Simulation summary

gas-phase dissociation MgCp(CF3) → MgCp + CF3; PBE0-D3(BJ)//ωB97X-D3(BJ) (remark: not checked against measurements); bond dissociation energy at 0 K: 2.74 eV
bare (111)-oriented iridium surface, ordered monolayer of the alkyne C12H5F17 (R-C≡CH → RCC* + ½ H2, R = 1H,1H,2H,2H-perfluorodecyl), 2.24 × 10¹⁴ molecules/cm², 1 per cell; optB88-vdW on rev-vdW-DF2 geometries (remark: this kind of calculation missed its lab check; such changes were mostly too negative; noisy by about 0.05 eV); change in work function on coating: -0.46 eV
MgO (magnesia), vacancy–Sc complex (V_Mg–Sc_Mg), charge +2, spin 3/2, about C2v symmetry, nucleus: O with 6 Mg at 2.08 to 2.14 Å, 2.93 Å from the atom with the most spin, mean of 4 alike; HSE06 hybrid DFT; principal ¹⁷O hyperfine value (smallest in size): 1.17 MHz; principal ¹⁷O hyperfine value (middle in size): 1.18 MHz; principal ¹⁷O hyperfine value (largest in size): -4.65 MHz; core-polarization part of the isotropic ¹⁷O hyperfine coupling: 1.56 MHz
amorphous oxide of In and Ga in the atomic ratio 1:5, Ga atom (bonded to 4 O; 2.66 Å from the defect) at an O vacancy holding one H (charge +1; as H on metal; the missing O was bonded to 4 Ga; nearest metals Ga at 1.9 Å, Ga at 2.1 Å, Ga at 2.5 Å, Ga at 2.7 Å and Ga at 3.0 Å); LAK on r2SCAN geometries (remark: such values missed their lab check; a learned potential made the glass; the structure isn't a minimum in HSE06; includes a lasting rearrangement of the glass); quadrupole coupling C_Q of ⁷¹Ga: -12.9 MHz
a-GeSe2, reaction Se-Se + H2S → Se-SH + H-Se of one molecule with one Se-Se bond, at one 2.35 Å bond picked as typical, with the attacked Se bonded to 1 Se and 1 Ge, and the leaving Se to 1 Se and 1 Ge at an angle of 94° to the bond, in the product; r2SCAN+rVV10 (remark: a learned potential made the glass); Bader charge of the attacked Se: -0.09 e; Bader charge of the leaving Se: -0.14 e; Bader charge of the molecule's S: -0.10 e; Bader charge of the transferred H: -0.03 e
AlN (aluminium nitride), interstitial Co atom (Co_i), charge state +1, 2 unpaired electrons, free-carrier scattering neglected, directionally averaged; r2SCAN + T-matrix and Boltzmann transport (remark: this method missed its lab check on dopants that give free carriers; the defect's scattering is probably a little low; leaves out scattering by the defect's spin or reorientation); lattice thermal conductivity at 300 K (1e17 defects/cm³): 344 W/(m K); lattice thermal conductivity at 300 K (1e18 defects/cm³): 337 W/(m K); lattice thermal conductivity at 300 K (1e19 defects/cm³): 288 W/(m K); lattice thermal conductivity at 300 K (1e20 defects/cm³): 155 W/(m K); lattice thermal conductivity at 300 K (1e21 defects/cm³): 52.7 W/(m K)
the second intermediate in the aqueous cleavage of the B-O bond of BF2-OSi(OH)3 (a cluster model of borosilicate glass) by HO2⁻ (keeping its O-O bond), 3 further explicit waters, etchant at 1 mol/L, associative path; at this point: adduct; ωB97M-V/SMD//B3LYP-D4; B-O Wiberg bond order (bond to the leaving group): 0.63; intrinsic atomic orbital charge on the central B: 1.03 e; intrinsic atomic orbital charge on the leaving O: -0.77 e
hexagonal La2O3(0001) hydroxylated to 10.0 OH groups/nm², Cl atom (bonded to Hf; accepting an H bond from O) of intact adsorbed HfCl4, adsorbate coverage of 0.83 per nm²; r2SCAN ΔSCF on r2SCAN+rVV10 geometries (remark: not checked against measurements; one of several forms of this termination; the surface is metastable, as it has a lower form; a bond of the surface opens); initial-state part of the Cl 2p3/2 shift (relative to Cl bonded to Hf in gaseous HfCl4): -2.79 eV
GaN (gallium(III) nitride) [P6_3mc], brittle cleavage on a (10-10) plane containing an interstitial hydrogen layer, wurtzite phase, H areal density 3.02 nm⁻² (1 per 2 in-plane primitive cells), neutral supercell, cleavage plane between atomic layers separated by 1.84 Å, mixed Ga/N termination on each side, H in the uncleaved crystal; r2SCAN meta-GGA; Bader charge of H: 0.22 e; shortest H-N distance: 1.061 Å; magnetic moment of H: 0.02 μB; expansion normal to the sheet: 0.23 Å
P3̅m1 HfS2 with N at 1.7×10²¹ cm⁻³ on 5.56% of S sites, bulk layered compound, periodic impurities in the neutral charge state, lattice vectors from r2SCAN+rVV10 before doping, SOC off; TASK on r2SCAN+rVV10 geometries (remark: not checked against measurements); Fermi level below the valence band edge (undoped host with as many holes in rigid bands): 0.255 eV; density of states at the Fermi level (undoped host with as many holes in rigid bands): 1e+22 per eV per cm³
Al2O3 on Ge(001), O atom (bonded to 2 Al at 1.82 to 1.88 Å and 1 Ge at 1.86 Å; 2.0 Å from the defect's centre; 1.7 Å into the amorphous Al2O3 from the interface) at a Ge dangling bond (backed by three Ge) with added F (charge 0; 0.1 Å into the amorphous Al2O3 from the interface) in a stack; PBEsol ΔSCF on HSE06 geometries (remark: atoms' shifts narrowly missed their lab check; one small model of the interface; includes a wider rearrangement of the stack); core-level O 1s binding-energy shift (relative to the same atom without the defect): 1.72 eV; initial-state part of the O 1s shift (relative to the same atom without the defect): 2.29 eV; final-state (screening) part of the O 1s shift (relative to the same atom without the defect): -0.57 eV
gas-phase dissociative ionization e⁻ + Hf(vinyl)(NMe2)3 → Hf(vinyl)(NMe2)2 + NMe2⁺ (rearranged) + 2 e⁻; r2SCAN-D4//ωB97X-D3(BJ) (remark: not checked against measurements); thermochemical threshold energy at 0 K: 9.88 eV
CoSi2 (cobalt disilicide) [Fm-3m], (111) cleavage through a layer of substitutional Ru on Co sites, C1 fluorite type, Ru density 2.05 nm⁻² (1/4 planar primitive cells), cell kept neutral, split between atomic planes 1.53 Å apart, Si as the outermost layer on each side; r2SCAN meta-GGA (remark: not checked against measurements); change in the relaxed work of separation per Ru atom (its segregation energy from the crystal to the new surface, negative if it embrittles): -0.47 eV; relative change in the relaxed work of separation (from the pure crystal's): -4.6 %; relaxed work of separation (both faces together): 3.20 J/m²
adsorbate-free β-Ga2O3(010), surface Ga atom (bonded to 3 O, and to C of the adsorbate; 0.1 Å above the adsorbate-free surface's top heavy atom) beside reacted GaEt3 (split into C4H10Ga (on O) and C2H5 (on Ga)), adsorbate coverage of 0.73 per nm²; r2SCAN ΔSCF on r2SCAN+rVV10 geometries (remark: its lab check passed, but had no case like this; the surface is metastable, as it has a lower form; other products may be lower); core-level Ga 2p3/2 binding-energy shift (relative to the substrate's own line): -0.47 eV; initial-state part of the Ga 2p3/2 shift (relative to the substrate's own line): -0.25 eV; final-state (screening) part of the Ga 2p3/2 shift (relative to the substrate's own line): -0.22 eV
beta-trisilicon tetranitride, B–Al complex (B_Si–Al_Si), most stable configuration of each charge state; HSE06 hybrid DFT (remark: its two charges lie on unlike sites or axes; not checked against measurements); transition level above valence band (0/-1): 1.04 eV; pressure coefficient of the transition level's height above the valence band (0/-1): -11 meV/GPa; pressure coefficient of the transition level's depth below the conduction band (0/-1): 25 meV/GPa
pristine (110) face of NiAl, ordered monolayer of the thiol C18H38S (R-SH → RS* + ½ H2, R = octadecyl), 4.33 × 10¹⁴ molecules/cm², 1 per cell; BEEF-vdW on rev-vdW-DF2 geometries (remark: this kind of calculation missed its lab check; such changes were mostly too negative); change in work function on coating: -1.57 eV
protolytic elimination of HCl from Ru(OH)Cl(CO)3 + H2O to form Ru(OH)2(CO)3 in the gas phase; r2SCAN-D4//ωB97X-D3(BJ) (remark: the same calculation in ωB97M-V missed its lab check on transition metals' reaction enthalpies); reaction enthalpy at 298 K: 75.5 kJ/mol
the reaction RhCl(PF3)2* → Rh(PF3)2* + Cl* on Rh(211) precovered with 7.3 CO per nm², 1.78 nm² cell; harmonic transition-state theory on RPBE//rev-vdW-DF2 (remark: it may split as it lands; may be too fast, as any rise to the separated fragments isn't counted); log10 of the forward rate constant in s⁻¹ (200 °C): 11.9; log10 of the forward rate constant in s⁻¹ (300 °C): 12.0; log10 of the forward rate constant in s⁻¹ (400 °C): 12.0
short-circuited RuAl(110)/Hf0.5Zr0.5O2(001)/RuAl(110) capacitor with a ferroelectric Pca2_1 film, 8 cation planes thick, ordered alloy, CsCl-type RuAl strained to fit the film, abrupt single-domain model, polarization counted from cubic fluorite, with 1 O removed for each outermost cation at its top interface, polarized away from the top interface; r2SCAN+rVV10 (remark: not checked against measurements); shift of the top interface's electron barrier from the stoichiometric interface's: -0.14 eV
1T-PtSe2-monolayer-supported Fe6 cluster, most stable cluster geometry obtained, surface reaction not included; rev-vdW-DF2 (remark: the same calculation in r2SCAN+rVV10 missed its lab check; a larger cell may hold a lower, longer shape; rests on an intact structure that is metastable against reacting with the surface); binding energy per atom against isolated adatoms (positive if bound): 0.93 eV; energy to detach one atom as an isolated adatom: 1.46 eV; energy per atom relative to the bulk metal: 1.77 eV; binding energy per atom against free atoms (positive if bound): 3.26 eV; energy to split into adsorbed clusters of 3 and 3 atoms: 2.35 eV
Bi monomer at a close-packed step on Au(100); transition-state theory on r2SCAN+rVV10 (remark: this method missed its lab check on barriers); rate per path of hopping on the terrace (25 °C): 0.017 s⁻¹; rate per path of hopping on the terrace (100 °C): 11 s⁻¹; rate per path of hopping on the terrace (250 °C): 17000 s⁻¹; rate per path of hopping on the terrace (400 °C): 1e+06 s⁻¹
Hf(NMe2)4 adsorbed on fluorinated monoclinic ZrO2(001), with 7.5 bridging F per nm², associative (non-dissociative) adsorption at 0.93 nm⁻²; RPBE-D3//r2SCAN+rVV10 (remark: not checked against measurements); adsorption energy (negative if bound): -2.52 eV
amorphous oxide of In and Zn in the atomic ratio 1:2, In atom (with a share of the trapped electrons; neighbours O at 2.22, 2.23 and 2.26 Å; nearest metal Zn at 2.87 Å; 4.03 Å from the defect) at an O vacancy holding one H (charge -1; as H on metal; the missing O was bonded to 4 Zn; nearest metals Zn at 1.7 Å, Zn at 1.8 Å, Zn at 2.3 Å, Zn at 3.2 Å and Zn at 3.4 Å); HSE06 on r2SCAN geometries (remark: such values missed their lab check, which had only other elements; a learned potential made the glass; it may ionize in a larger cell; metals trap two of the electrons, and in HSE06 such forms are almost never as stable as charge +1; includes a lasting rearrangement of the glass; the sign means little, as η is near 1); quadrupole coupling C_Q of ¹¹⁵In: -251 MHz; field-gradient asymmetry η: 0.92
a shorted capacitor of polar (Pca21) Hf0.5Zr0.5O2 (001) between Ta-ended TaN(111) electrodes, 8 cation planes thick, ordered alloy, rock-salt TaN strained to fit the film, abrupt single-domain model, polarization counted from cubic fluorite, with 1/2 O added and 1/2 H added for each outermost cation at its top interface, at the bottom electrode; spin-polarized r2SCAN+rVV10 on geometries relaxed without spin (remark: the same calculation in r2SCAN+rVV10 missed its lab check; an electrode reconstructed; includes any change in the interface's bonding); change in the electron barrier on polarization switching (pointing away from the electrode minus toward it): -0.81 eV